[a dielectric-dependent hybrid + spin-orbit coupling] PbHfO3/Sr0.5Ca0.5Zr0.25Ti0.75O3 on KTaO3(001) (remark: this method failed a lab check: barrier for electrons): conduction band offset (second layer relative to the first layer) = -0.0809 eV